| formula | symmetry | system | method | calculated electronic band gap [eV] |
|---|---|---|---|---|
| Mg1 Te2 Zn1 | Pmn21, #31 | - | PBEsol | 1.7 |
| Sr4 Zn1 | I4/m, #87 | (101) slab, t_film = 3.7 Å | BEEF-vdW | 0.0 |